Pd8Zn3P2 (Cmmm) was studied in PBEsol, where its formation energy equals -0.5 eV/atom.
Within SevenNet-l3i5 (machine-learned potential), Ga5Co2La (Immm, No. 71) is found to have a formation energy of -0.5 eV/atom.
Within SevenNet-l3i5 (machine-learned potential), Zn2Sc2O5 (P-3m1, No. 164) is found to have a formation energy of -2.4 eV/atom.
A sheet of MnS6F2 (C2/m) (1 layer) was studied in r2SCAN+D3(BJ) (remark: not the ground state), where its formation energy equals -0.8 eV/atom.
Within HSE06, TlY2RbS4 (P-6m2, No. 187) is found to have a formation energy of -1.9 eV/atom.
Within LDA, a two-dimensional (2D) nanosheet of Mo4TiS8Se2 (Cm, No. 8) (1 layer) (remark: doubtful: it includes the strain energy of another functional's geometry) is found to have a formation energy of -1.0 eV/atom.
Pd2Pt5Ni3Ru2 (Imm2, No. 44) was studied in PBEsol, where its formation energy equals 0.0 eV/atom.
GaAlPAs (P3m1) was studied in PBEsol+D3 (remark: doubtful: it includes the strain energy of another functional's geometry), where its formation energy equals -0.4 eV/atom.